Q: What does HSE06 give for near-interface O vacancy in HfO2/GaN(0001) (3.5 Å into the amorphous HfO2 from interface 2, the N face, (000-1), of GaN against HfO2, at a site bonded to 4 Hf) (remark: one site in one model; this method missed its lab check)?
A: The isotropic hyperfine coupling constant A_iso of the 177Hf nucleus with the most spin density, charge state +1 is 114.8 MHz.

Q: What does HSE06 give for V_O–H complex near the a-Hf0.5Zr0.5O2/a-SiO2 interface (0.3 Å into the amorphous Hf0.5Zr0.5O2 from interface 1) (remark: one site in one model; the passivant doesn't stay bonded at the defect; this method missed its lab check)?
A: The isotropic hyperfine coupling constant A_iso of the 177Hf nucleus with the most spin density, charge state +2 is 115.8 MHz.